Compound, Space group, Case, Functional, Remark, Result, experiment
cubic KBaBi, "F4̄3m, No. 216", -, GGA-PBEsol, -, average volume per atom 47 Å^3/atom, -
trigonal LaAlGa₂, "P3̄m1, No. 164", -, HSE, -, calculated E_gap 0.0 eV, -
cubic CaCu₄In, "F4̄3m, No. 216", -, r²SCAN+D3(BJ), -, density of states within about 0.2 eV of the Fermi energy 0.443 states/eV per atom, -
monoclinic Y₃Zr₂TiN₆, "C2/m, No. 12", -, r²SCAN, -, "density of states within about 0.4 eV of the Fermi energy 0.293 states/eV per atom; highest zone-center phonon frequency of the computed cell 574.8 cm^-1; E_mix (ref. YTiN₂ and YZrN₂, both R3̄m) 12.86 meV per atom", -
orthorhombic Mg₃ZnO₄, "Pmm2, No. 25", at a pressure of 16 GPa, GGA-PBEsol, -, lowest Γ-point phonon frequency excluding acoustic modes (imaginary reported as negative) 58.39 cm^-1; mean phonon thermal conductivity κph at a temperature of 300 K 39.16 W m⁻¹ K⁻¹; direction-averaged lattice contribution to the thermal conductivity at 300 K with every element isotopically pure 41.09 W m⁻¹ K⁻¹, -
orthorhombic Pb₄Se₃Te, "Imm2, No. 44", -, GGA-PBEsol, -, "calculated direct gap Eg,dir 0.862 eV", -
tetragonal LaAlSi, "I4₁md, No. 109", -, r²SCAN+SOC, -, enthalpy of formation -0.7 eV per atom, -
rhombohedral Li₂AgBiBr₆, "R3, No. 146", -, r²SCAN, -, lowest Γ-point phonon frequency excluding acoustic modes (imaginary reported as negative) 39.79 cm^-1; mean high-frequency relative permittivity 4.408; long-wavelength refractive index n∞ averaged over polarisation directions 2.099; optical birefringence (extraordinary minus ordinary) -0.002, -
cubic NaCdIrH₆, "F4̄3m, No. 216", at a pressure of 7.5 GPa, PET-OMat-S (machine-learned potential), -, lowest Γ-point phonon frequency excluding acoustic modes (imaginary reported as negative) 89.04 cm^-1, -
GaAs (gallium arsenide), -, "uniaxially strained by +3.6% along [111], zero transverse strain", Tersoff (force field), -, strain energy Es 10.98 meV per atom; uniaxial stress σ (positive in tension) 4.224 GPa, -
tetragonal Cs₂AgTlCl₄F₂, "I4/mmm, No. 139", -, GGA-PBEsol, -, enthalpy of formation -1.5 eV per atom, -
tetragonal AgZn₂AlS₄, "I4̄2m, No. 121", -, GGA-PBEsol, -, average volume per atom 20 Å^3/atom, -
hexagonal Sr₂Zn₂Sb₂O, "P6₃/mmc, No. 194", -, r²SCAN, -, average volume per atom 24 Å^3/atom, -
monoclinic Y₄AsP₂Se, "P2/m, No. 10", -, rev-vdW-DF2, -, average volume per atom 23 Å^3/atom, -
monoclinic Sr₂SnSi₂, "P2/m, No. 10", -, r²SCAN, -, density of states within about 0.4 eV of the Fermi energy 0.363 states/eV per atom; highest zone-center phonon frequency of the computed cell 430.0 cm^-1, -
hexagonal lanthanum oxide, "P3̄m1, No. 164", uniaxial strain ε = +1.5% along [112̄0], PET-OMAD-S (machine-learned potential), doubtful: it relaxed to a cell whose proportions differ from the given one's by over 8%, strain energy Es 2.864 meV per atom; uniaxial stress σ (positive in tension) 3.238 GPa, -
ZrNiGe half-Heusler, -, (001) in-plane biaxial strain of +1.5%, HSE, -, "calculated direct gap Eg,dir 1.353 eV; strain energy Es 6.612 meV per atom; direction-averaged in-plane stress σip (positive for tension) 4.235 GPa", -
trigonal Ca₂In₂S₅, "P3̄m1, No. 164", -, rVV10, -, mh* (harmonic average over directions) 0.617 m₀; modulus of rigidity (Hill average) 16.69 GPa; Hill Young's modulus EH 44.17 GPa; stiffness matrix element C11 75.96 GPa; stiffness matrix element C12 33.84 GPa, -
BeCdSn2As4, I-4, -, PET-OMAD-S (machine-learned potential), without LO-TO splitting, highest phonon wavenumber at q = 0 (without LO–TO splitting) 490 cm^-1, -
trigonal CoAuIn₃, "P3m1, No. 156", at a pressure of 3 GPa, v2-sregTM, -, density of states within about 0.2 eV of the Fermi energy 0.344 states/eV per atom, -
tetragonal Ti₄NiCu₃, "P4mm, No. 99", -, rMS-RPBEl, -, average volume per atom 14 Å^3/atom, -
tetragonal CrPt₄, "I4/m, No. 87", -, SevenNet-l3i5 (machine-learned potential), not the ground state, average volume per atom 15 Å^3/atom, -
tetragonal LaAsO₄ (lanthanum arsenate), "I4₁/amd, No. 141", -, GGA-PBEsol, -, enthalpy of formation -2.5 eV per atom, LaAsO4 (P21/c): formation enthalpy -1556.9 kJ/mol (298 K)
orthorhombic NbZrTa₂N₄, "Pmm2, No. 25", -, MACE-MPA-0 (machine-learned potential), without LO-TO splitting, highest phonon wavenumber at q = 0 (without LO–TO splitting) 626 cm^-1, -